Computed values

* MgCoF₆ (magnesium cobalt fluoride) (R3̄, #148), start: HSE06: DFT (HSE06) HSE06 generalized Kohn–Sham gap underlying the G₀W₀ calculation 3.03 eV
* ZrV2O6 (Cm), start: HSE06: DFT (HSE06) HSE06 generalized Kohn–Sham gap underlying the G₀W₀ calculation 1.91 eV